Simulation summary

InCdAsS in R3m, #160, compare: mixture / DFT (PBEsol) / V_PBEsol 26.52 Å^3/atom / energy of formation ΔEf (GGA-PBEsol) -0.397 eV/atom
V in Im-3m, (411) surface / DFT (r2SCAN) / surface formation energy 2.8 J/m2 [expt.: V (bcc, Im-3m): mean surface energy 2.5 J/m²]
Mn6Mg2CN in P4/mmm, #123 / DFT (r2SCAN) / ΔHf -0.2 eV/atom
half-Heusler SnNiTh (210) surface, no spin / DFT (r2SCAN) / surface formation energy 1.5 J/m2
Sr4LaO10B3 in Cm, #8 / MPB, on r2SCAN with the gap of HSE06 / minimum pitch between two waveguides at 532 nm 1558 nm
ZrSn(BO3)2 in R-3 / hybrid DFT (HSE06) / net magnetization 0.0 μB per atom
Co4YGe6 in I-42m, #121 / DFT (r2SCAN) / ΔHf -0.3 eV/atom
Ta7Cr in R-3m / DFT (r2SCAN) / maximum local magnetic moment 2.65 μB / μ_0M_s 0.00 T / abs((N_↑ − N_↓)/(N_↑ + N_↓)) at EF 0.00 % / ferromagnetic stabilization energy relative to the lowest competing magnetic order -155 meV per magnetic atom
Rh7B3 (21-31) surface in P6_3mc, #186 / DFT (r2SCAN) / surface formation energy 2.2 J/m2
defect chalcopyrite Ga2MnS4, temperature: 300, mass of: S, mass: 79.0 / Boltzmann equation in the hybrid HSE06, with S's mass set to 79 / phonon ⟨Γ/ω⟩ at room temperature (HSE06, BTE, modified mass for one element) 0.79 % / relative coherence contribution to the lattice thermal conductivity at room temperature (BTE, HSE06, mass of one element modified) 0.71 % / proportion of heat-carrying phonon scattering due to 4-phonon interactions at room temperature (Peierls-Boltzmann equation, HSE06 hybrid functional, one element assigned a different mass) 8.8 % / median mean free path for heat conduction at room temperature from the phonon Boltzmann equation with HSE06 and a modified mass for one element 98.1 nm
Ho4NaS5 in Immm, #71 / DFT (r2SCAN) / bulk modulus 88 GPa
Al3Fe5Ca8O20 in P1, #1 / r2SCAN+U / maximum local magnetic moment 3.93 μB / μ_0M_s 0.00 T / ferromagnetic stabilization energy relative to the lowest competing magnetic order -122 meV per magnetic atom
pyrite-type SnO2 in Pa-3, wavelength: 248, thickness: 2000, diameter: 50, bias: 3, gap: HSE06, bands: semilocal, shift: 1.9 / a photodiode's simulation (drift-diffusion from r2SCAN+rVV10 and HSE06, with an input set by hand) (remark: with an input set by hand) / photodiode 3 dB bandwidth 7.99 GHz / QE (λ = 248 nm) 100 % / efficiency-bandwidth product 7.99 GHz / photocurrent density at saturation 1186.8 A/cm²
Ag2In2GeS6 in Cc / r2SCAN+rVV10 / cell volume per atom 23 Å^3/atom
NiAsO3 (10-1) surface in P1, #1 / DFT (r2SCAN) (remark: may be polar) / surface formation energy 0.9 J/m2
defect chalcopyrite In2HgTe4 in I-4, #82 / AMSET without the carriers' screening of phonons (r2SCAN's bands fitted to HSE06's, with spin-orbit coupling) / AMSET-calculated electron mobility μe at room temperature 532 cm²/(V s) / maximum n-type power factor at room temperature (AMSET) 3.6 μW/(cm K²) / n-type Seebeck coefficient S (10¹⁹ cm⁻³, 300 K, AMSET) -80 uV/K / peak dimensionless figure of merit for electron carriers at room temperature with an assumed phonon thermal conductivity κph 0.10 / AMSET-calculated n-type mobility at room temperature along the axis with the second-highest mobility 590 cm²/(V s) / polar optical phonon scattering rate of electrons in the pure crystal at room temperature 27.6 per ps [expt.: electron mobility 200 cm²/(V s) (defect chalcopyrite, 298 K, structure assignment uncertain)]